| Crystal | Case | Theory | Remark | Surface excess stress parallel to the cell edge of length 9.17 Å (positive values indicate tension) [N/m] | Surface stress σs perpendicular to the 9.17 Å cell vector (negative if compressive) [N/m] | Magnitude of the shear component of the surface stress along the 9.17 Å axis [N/m] |
|---|---|---|---|---|---|---|
| unsupported 10-cation-layer slab model of the rutile (P42/mnm) TiO2 (001) surface | 2×2 cell, with 3 × (O added as a peroxide) on each face per 84 Å² cell | r2SCAN+rVV10 | not checked against measurements | -0.15 | 0.27 | 0.06 |